formula	symmetry	method	remark	mixing enthalpy with respect to P21/c SiSSe and P21/c GeSSe [meV atom⁻¹]
triclinic Ge3S4Se4Si	P1, triclinic	HSE12	doubtful: it includes the strain energy of another functional's geometry	-0.235